First-principles data

TlAgF6 (P-1) / r²SCAN / phonon energy ħω below which 90% of the lattice screening arises: 74 meV
MoO₃·2H₂O (P1) / r2SCAN+U+rVV10 / phonon energy ħω below which 90% of the lattice screening arises: 124 meV